Simulation summary

According to DFT-r2SCAN, Rh4Zn3Sn (space group R-3m) has a states at Fermi level with spin-orbit coupling of 0.30 per eV per atom. According to DFT-r2SCAN, HfRh<sub>5</sub>Zn<sub>2</sub> intermetallic (space group I4/mmm, #139) has a states at Fermi level with spin-orbit coupling of 0.46 per eV per atom and a cohesive energy with spin-orbit coupling of 4.99 eV/atom. According to r2SCAN+rVV10, AgIn<sub>3</sub>Bi intermetallic (space group P2<sub>1</sub>/m, #11) has a states at Fermi level with spin-orbit coupling of 0.41 per eV per atom. According to DFT-r2SCAN, ScAu4Zn3 (space group P4/mmm) has a states at Fermi level with spin-orbit coupling of 0.33 per eV per atom. According to DFT-r2SCAN, MgMnSb (space group Pnma) has a states at Fermi level with spin-orbit coupling of 0.46 per eV per atom. At the DFT-r2SCAN level, CaPt<sub>4</sub>Tl intermetallic (space group F-43m, #216) shows a states at Fermi level with spin-orbit coupling of 0.32 per eV per atom. At the DFT-r2SCAN level, Ta2Mn3Al (space group P63/mmc) shows a states at Fermi level with spin-orbit coupling of 0.50 per eV per atom and a cohesive energy with spin-orbit coupling of 4.94 eV/atom. At the DFT-r2SCAN level, Ra2LuPoO6 (space group Fm-3m) shows a states at Fermi level with spin-orbit coupling of 0.28 per eV per atom. According to DFT-r2SCAN, Hf2Zr4C3S3 (space group C2/c) has a states at Fermi level with spin-orbit coupling of 0.16 per eV per atom and a cohesive energy with spin-orbit coupling of 7.03 eV/atom. According to DFT-r2SCAN, V<sub>2</sub>WCr intermetallic (space group F-43m, #216) has a states at Fermi level with spin-orbit coupling of 0.99 per eV per atom and a cohesive energy with spin-orbit coupling of 5.07 eV/atom. According to DFT-r2SCAN, thallium protactinium tungsten oxide (Tl<sub>2</sub>PaWO<sub>6</sub>) (space group Fm-3m, #225) has a states at Fermi level with spin-orbit coupling of 0.43 per eV per atom. At the DFT-r2SCAN level, Sr2HfNbO6 (space group Fm-3m) shows a states at Fermi level with spin-orbit coupling of 0.24 per eV per atom. At the DFT-r2SCAN level, CoAuSn2 (space group P-3m1) shows a states at Fermi level with spin-orbit coupling of 0.47 per eV per atom. According to DFT-r2SCAN, WRu5Si4 (space group P4/mmm) has a states at Fermi level with spin-orbit coupling of 0.25 per eV per atom and a cohesive energy with spin-orbit coupling of 6.21 eV/atom. At the DFT-r2SCAN level, La<sub>3</sub>Au<sub>8</sub>Sn<sub>3</sub> intermetallic (space group C2/m, #12) shows a states at Fermi level with spin-orbit coupling of 0.38 per eV per atom. According to DFT-r2SCAN, Sc<sub>3</sub>HfRh<sub>2</sub> intermetallic (space group Pmc2<sub>1</sub>, #26) has a states at Fermi level with spin-orbit coupling of 0.87 per eV per atom and a cohesive energy with spin-orbit coupling of 5.43 eV/atom. According to DFT-r2SCAN, BaMgPtAg (space group R3m) has a states at Fermi level with spin-orbit coupling of 0.33 per eV per atom. According to r2SCAN+rVV10, K3PbPu3Se8 (space group R-3m) has a states at Fermi level with spin-orbit coupling of 0.86 per eV per atom. According to DFT-r2SCAN, ScZrAu<sub>2</sub> intermetallic (space group P4/mmm, #123) has a states at Fermi level with spin-orbit coupling of 0.92 per eV per atom. At the DFT-r2SCAN level, Ba<sub>6</sub>AgAu<sub>2</sub> intermetallic (space group Pnnm, #58) shows a states at Fermi level with spin-orbit coupling of 0.70 per eV per atom. At the DFT-r2SCAN level, titanium gallium antimonide (Ti<sub>6</sub>GaSb) (space group Amm2, #38) shows a states at Fermi level with spin-orbit coupling of 0.67 per eV per atom. According to r2SCAN+rVV10, Ba<sub>6</sub>PI<sub>3</sub>Br<sub>2</sub> (space group C2/m, #12) has a states at Fermi level with spin-orbit coupling of 0.50 per eV per atom. According to DFT-r2SCAN, Hf3Ti3In2 (space group Pmmm) has a states at Fermi level with spin-orbit coupling of 0.73 per eV per atom. According to DFT-r2SCAN, Ca<sub>2</sub>Pd<sub>3</sub>PtSn<sub>4</sub> intermetallic (space group P-4m2, #115) has a states at Fermi level with spin-orbit coupling of 0.42 per eV per atom. At the DFT-r2SCAN level, Sr<sub>2</sub>Ni<sub>3</sub>RhSn<sub>4</sub> intermetallic (space group P-4m2, #115) shows a states at Fermi level with spin-orbit coupling of 0.64 per eV per atom. According to DFT-r2SCAN, nickel iridium zinc boride (Ni<sub>2</sub>IrZnB) (space group P4/mmm, #123) has a states at Fermi level with spin-orbit coupling of 0.15 per eV per atom and a cohesive energy with spin-orbit coupling of 4.81 eV/atom. At the DFT-r2SCAN level, Sr3Hf2ZrAs6 (space group C2/m) shows a states at Fermi level with spin-orbit coupling of 0.11 per eV per atom. At the DFT-r2SCAN level, radium samarium rhenium oxide (Ra<sub>2</sub>SmReO<sub>6</sub>) (space group Fm-3m, #225) (remark: 4f levels left out) shows a states at Fermi level with spin-orbit coupling of 0.34 per eV per atom. At the DFT-r2SCAN level, Y<sub>2</sub>MgIr<sub>4</sub>Ga<sub>3</sub> intermetallic (space group P-4m2, #115) shows a states at Fermi level with spin-orbit coupling of 0.44 per eV per atom. At the DFT-r2SCAN level, ScMgHfFe intermetallic (space group P4mm, #99) shows a states at Fermi level with spin-orbit coupling of 0.46 per eV per atom and a cohesive energy with spin-orbit coupling of 4.12 eV/atom. At the DFT-r2SCAN level, MgIr<sub>2</sub>Ga intermetallic (space group P4/mmm, #123) shows a states at Fermi level with spin-orbit coupling of 0.26 per eV per atom. According to DFT-r2SCAN, La3Ce2PuN6 (space group C2/m) has a states at Fermi level with spin-orbit coupling of 0.56 per eV per atom.